DFT results

Pt (Fm3̄m, No. 225), vacancy-trapped boron, exposed to B₂H₆ and H₂ at 1 bar each, equilibrium vacancy population, compound formation suppressed by PBEsol on rescaled r2SCAN geometries (remark: not checked against measurements; run without spin, though r2SCAN would give the crystal moments; beyond the dilute limit, so only a formal value) -> log10 of the boron solubility (atoms per host atom) at 100 °C 2.6, log10 of the boron solubility (atoms per host atom) at 400 °C 4.1, log10 of the boron solubility (atoms per host atom) at 800 °C 4.9
alpha-quartz SiO₂ (P3₂21, No. 154), Va_O–S_O, total spin moment of 0 μB in the 0 charge state and 1 μB in the -1 charge state by DD-r2SCAN (remark: the same atoms are lower as another defect; the carrier changes its orbital on the way; such barriers missed their lab check, and real ones can be far lower) -> Marcus-theory energy barrier to electron capture, initial charge 0 0.04 eV
(0001) face of wurtzite-structure ZnO after hydroxylation, carrying 5.6 OH bridges per nm², surface O atom (bonded to Zn, and to W of the adsorbate; 0.5 Å above the adsorbate-free surface's top heavy atom) beside the adsorbed product of the step O-H* + WF6 → O-WF5* + HF, at a coverage of 0.92/nm² by r2SCAN ΔSCF on r2SCAN+rVV10 geometries (remark: its lab check passed, but had no case like this; the slab has an unscreened polarization field; the product may have lower forms; less sure, as electrons probably drifted into a level that the hole pulls down) -> final-state component of the O 1s CLS (referenced to the substrate line) 0.32 eV
bulk solid In₂O₃ (Ia-3), etch reaction 1/2 In2O3(s) + 3 HCl(g) + 2 CO(g) → InCl3(CO)2(g) + 1.5 H2O(g) by HSE06-D3(BJ)//r2SCAN+rVV10 (remark: only r2SCAN+rVV10 has a lab check's verdict) -> total reaction energy per atom removed -0.95 eV
amorphous Al2O3 with 7.2 OH per nm², reaction FC6H4NH2 → C6H5FN* + H* (by N-H scission), 1.11 nm² cell by r2SCAN+rVV10 (remark: not checked against measurements; one patch of a glass that a learned potential made; the slab has a lower form) -> ΔE_rxn (separated reactants → adsorbed products) -0.45 eV
monoclinic ZrO₂, point defect Mg_Zr, net charge -2 per defect, number density 1 x 10^20/cm^3, scattering by free charge carriers excluded by HSE06 (partly with r2SCAN force constants) + T-matrix and Boltzmann transport (remark: the same calculation in r2SCAN missed its lab check on dopants that give free carriers; the defect's scattering is probably a little low; the host's anharmonic force constants fit less well than usual) -> ⟨τ_ph-def⁻¹⟩ at 1.5 THz 3.8 ns⁻¹, ⟨τ_ph-def⁻¹⟩ at 2 THz 13 ns⁻¹, ⟨τ_ph-def⁻¹⟩ at 3 THz 68 ns⁻¹, ⟨τ_ph-def⁻¹⟩ at 4 THz 86 ns⁻¹, ⟨τ_ph-def⁻¹⟩ at 6 THz 100 ns⁻¹, ⟨τ_ph-def⁻¹⟩ at 8 THz 100 ns⁻¹
gaseous SiFBr, name: bromofluorosilylene by ωB97X-D3(BJ) -> Hirshfeld charge on Si 0.33 e, Hirshfeld charge on F -0.20 e, Hirshfeld charge on Br -0.13 e
amorphous Ga2O3, O atom (bonded to 3 Ga; 3.72 Å from the defect) at an O vacancy (charge +2; the missing O was bonded to 3 Ga; nearest metals Ga at 2.4 Å, Ga at 2.4 Å, Ga at 3.0 Å, Ga at 3.2 Å and Ga at 3.5 Å) by LAK on r2SCAN geometries (remark: such values missed their lab check; a learned potential made the glass; includes a lasting rearrangement of the glass) -> oxygen-17 quadrupolar coupling C_Q 5.01 MHz
3C-SiC (F4̄3m, No. 216), P_Si–O_C, lowest-energy structure taken separately for each charge by DD-r2SCAN (remark: not checked against measurements) -> lowest principal value of the elastic dipole tensor for q = +1, E_F = E_VBM (positive = expansive) -9.0 eV, middle of the three eigenvalues of the elastic dipole P, charge state q = +1, Fermi level pinned at the VBM, P > 0 for expansion -9.0 eV, elastic dipole tensor, max. principal value (q = +1, E_F at VBM, > 0 for expansion) 19.8 eV
clean Re(0001) surface, surface Re atom (bonded to 9 Re; level with the surface's top heavy atom; one of 16 alike) by r2SCAN on r2SCAN+rVV10 geometries -> Re Bader charge (ground state) -0.07 e, final-state Bader charge of Re, including the core-hole charge -0.53 e
B2 CaCd (Pm3̄m, No. 221) by DFT-PBEsol -> unit-cell parameter a 3.770 Å; vs measured: a = 3.83 Å (bcc)
Pt(111)/w-Al₀.₆₇Sc₀.₃₃N(0001)/Pt(111) capacitor in short circuit, 8 cation planes thick, ordered alloy with zigzag chains of the rarer cation, fcc Pt strained to fit the film, abrupt single-domain model, with 1/3 N removed and 1/3 O added for each outermost cation at its top interface, polarized away from the top interface, planes counted from the interface that the polarization points away from by r2SCAN+rVV10 (remark: not checked against measurements) -> mean net Bader charge on the cations of cation layer 1 2.25 e, mean net Bader charge on the cations of cation layer 2 2.23 e, mean net Bader charge on the cations of cation layer 3 2.22 e, mean net Bader charge on the cations of cation layer 4 2.23 e, mean net Bader charge on the cations of cation layer 5 2.23 e, mean net Bader charge on the cations of cation layer 6 2.23 e
*CH₃CH₂C(O)CHCHCHCH → *CH₃CHC(O)CHCHCHCH + *H over Ni(111) by optB88-vdW//rev-vdW-DF2 (remark: the same calculation in rev-vdW-DF2 missed its lab check) -> activation energy from the adsorbed reactant 0.48 eV
β-ZrNiH (Cmcm, No. 63), structure optimized with r2SCAN, axes chosen so that b > c > a by LAK -> Sharvin conductance per unit area through the (111) plane 0.835 ×10¹⁵ S/m²
gaseous Se(NH2)(OiPr), name: amido(isopropoxo)selenium by ωB97X-D3(BJ) -> zero-point energy correction 3.420 eV
BuNH2 adsorbed on Ru(0001), with a full layer of H in fcc hollows, adsorbed without dissociation, 0.99/nm² by r2SCAN+rVV10 -> net Bader charge of the adsorbate 0.14 e, adsorbate-induced work function change -1.06 eV
amorphous In-Ga-Zn oxide (In:Ga:Zn = 5:1:3), Ga atom (bonded to 5 O at 1.86 to 2.09 Å), defect-free, quenched sample 3 by r2SCAN with semicore states (remark: such values missed their lab check; a learned potential made the glass) -> C_Q(⁷¹Ga) -27.2 MHz
zinc-blende AlAs, point defect Sb_Al, charge state q = 0 by DFT-r2SCAN -> Sb off-site displacement Δr 0.00 Å
Al₃Sc (L12, Cu3Au structure type), Σ5 (210)[001] symmetric tilt GB, Ru on Al site, solute replacing Al at 1.3 Å from the GB plane, coverage of 1 atom per 1.12 nm² by DFT-r2SCAN (remark: not checked against measurements) -> energy change on moving the solute from a substitutional site in bulk Al₃Sc to the segregation site -0.21 eV
gas-phase reaction RuCp2 + Si(CH3)(OSiH3)3 → Ru(CH3)Cp + Si(OSiH3)3(cyclo[CHCHCHCHCH]), second reactant: a molecular model of a methyl; surface modeled: a low-k organosilicate by PBE0-D3(BJ)//ωB97X-D3(BJ) (remark: not checked against measurements; the saddle lies below the separated products; another of the model's groups binds in the highest saddle, which may lie too low; part of the path wasn't followed, so the barrier may be higher) -> enthalpy barrier at 298 K with respect to the free reactants on the singlet potential energy surface 324.3 kJ mol⁻¹
gas-phase reaction Si(NMe2)2(OH)2 → Si(NMe2)2(OH) + OH by PBE0-D3(BJ) (remark: not checked against measurements) -> ΔH_diss(298 K) of the bond 537.5 kJ mol⁻¹, reaction entropy ΔS_r (298 K, 1 bar) 165 J/(mol K)
amorphous Si₃N₄ film surface with NH₂ and NH site densities of 4.3 and 4.3 nm⁻², respectively, reaction N-H* + MoO2(acac)2 → N-MoO2(acac)* + Hacac (MoO2(acac)2 = bis(acetylacetonato)dioxomolybdenum) at a full inhibitor layer of acetylacetone (enol) (bound by Hacac + NH2* → C5H7O2* + NH3; 3.4 per nm²), less one molecule per cell,, 1.16 nm² supercell, gas pressure 10 Pa by transition-state theory on HSE06-D3(BJ)//r2SCAN+rVV10 (remark: not checked against measurements; its edge-sharing tetrahedra may be unusually reactive; one patch of a glass that a learned potential made; the slab has a lower form; with estimated vibrations) -> log10 of the back-reaction rate constant in s⁻¹ at 250 °C 3.2, log10 of the reaction probability per surface collision at 250 °C -17.9
aqueous-phase attack of the OH⁻ ion that cleaves the Si–N bond of Si(NHSiH₃)(NH₂)₂-NHSiH₃ (a cluster representing silicon nitride), 3 additional explicit H₂O, etchant at 1 mol L⁻¹, associative reaction path by ωB97M-V/SMD//B3LYP-D4 (remark: this method missed its lab check; ωB97M-V's Si-N barriers are far below those from measured etch rates) -> gas-phase electronic energy component of the Gibbs free energy of activation at 25 °C -46.9 kJ mol⁻¹, implicit solvation contribution to the free energy barrier at 25 °C 32.9 kJ mol⁻¹, ZPE correction to the activation free energy at 25 °C 10.5 kJ mol⁻¹, thermal enthalpy component of the free energy barrier at 25 °C -5.8 kJ mol⁻¹, −TΔS contribution to ΔG‡ at 25 °C 68.0 kJ mol⁻¹
Ca1 F2 (Fm3̄m, No. 225), point defect Hᵢ, lowest-energy structure taken separately for each charge by DD-r2SCAN (remark: not checked against measurements) -> lowest principal value of the elastic dipole tensor for q = +1, E_F = E_VBM (positive = expansive) 1.1 eV, middle of the three eigenvalues of the elastic dipole P, charge state q = +1, Fermi level pinned at the VBM, P > 0 for expansion 1.9 eV, elastic dipole tensor, max. principal value (q = +1, E_F at VBM, > 0 for expansion) 7.9 eV
clean (001) surface of C54-type TiSi₂, reaction MoCl5 → MoCl4* + Cl* at a full inhibitor layer of aniline (bound by aniline → C6H6N* + H*; 4.5 per nm²), less one molecule per cell,, 1.57 nm² of surface per supercell by rev-vdW-DF2//r2SCAN+rVV10 (remark: not checked against measurements; its electronic state is in doubt; the inhibitors move aside, over an unknown barrier; the slab has a lower form) -> ΔE_rxn (separated reactants → adsorbed products) -2.23 eV
otherwise H-covered Si(001)-2×1, strained by −1.5% in its plane, reaction Cl* + H* → HCl(g) (recombinative desorption; both atoms leave one Si atom) with both atoms from the first of two neighbouring top atoms that aren't dimerised (SiH-Cl and SiH-H), 2.29 nm² cell by HSE06-D3(BJ)//r2SCAN+rVV10 (remark: not checked against measurements) -> reaction energy including product desorption 2.40 eV, reaction energy with products still adsorbed 2.08 eV, desorption energy of the gaseous product 0.32 eV
fully strained (unrelaxed in-plane) epitaxial Pt layer on Ti(0001) by DFT-PBEsol (remark: the same calculation in r2SCAN+rVV10 missed its lab check on wetting; the program warned about an electronic state; the slab's magnetism may be an artefact) -> per-atom atomization energy of the first adsorbed monolayer, to free atoms and the bare substrate 7.83 eV
polar Pca2₁ phase of HfO₂ with 3.12 cat.% Sr and compensating vacancies on 1.56% of O sites, in-plane cell vectors of the polar phase's (001) plane scaled by 0% biaxial strain, own orientation of lowest energy, one special quasi-random Hf₃₁SrO₆₃ cell by DFT-PBEsol (remark: not checked against measurements) -> relative energy with respect to the ferroelectric Pca2_1 film 0.0 meV per formula unit
interstitial H in amorphous In-Ga-Zn-O with an In:Ga:Zn atomic ratio of 3:2:1, charge state -1, H bonded to Zn (1.64 Å) and In (1.86 Å), closest O 2.56 Å away from H by DFT-r2SCAN (remark: a learned potential made the glass; this method's wavenumbers just missed their lab check) -> highest-frequency H vibrational mode (harmonic) 1800 cm⁻¹, Q_B(H) -0.44 e
Dy2O3 (Ia-3), Ca on Dy's site, on the 8a site with 6 O neighbours at a mean 2.28 Å by DD-RSH-CAM -> nearest-neighbour Ca–O distance, charge state -1 2.34 Å, displacement of Ca from the lattice site in charge state -1 0.00 Å
polar orthorhombic (Pca21) HfO2 with Ce on 6.25% of the cation sites, with the dopants filling adjacent cation planes in turn, normal to the polar phase's c axis, stress-free, Hf30Ce2O64 cell, single domain, axis 1 the long one and 3 along the polarization as counted from fluorite by DFT-r2SCAN (remark: not checked against measurements) -> second-order elastic constant C11 370 GPa, second-order elastic constant C22 407 GPa, second-order elastic constant C33 397 GPa, second-order elastic constant C23 135 GPa, second-order elastic constant C13 110 GPa, second-order elastic constant C12 146 GPa
amorphous 10:1:1 indium-gallium-zinc oxide, In atom (with a share of the trapped electrons; neighbours O at 2.08, 2.17, 2.19 and 2.20 Å; nearest metal In at 2.92 Å; 2.45 Å from the defect) at an O vacancy holding one H (charge -1; as H on metal; the missing O was bonded to 4 In; nearest metals In at 2.2 Å, In at 2.4 Å, In at 2.5 Å, In at 2.6 Å and In at 2.6 Å) by DFT-r2SCAN (remark: such values missed their lab check, which had only other elements; a learned potential made the glass; it may ionize in a larger cell; metals trap two of the electrons, and in HSE06 such forms are almost never as stable as charge +1) -> ¹¹⁵In NQCC (C_Q) 198 MHz, electric field gradient asymmetry parameter 0.43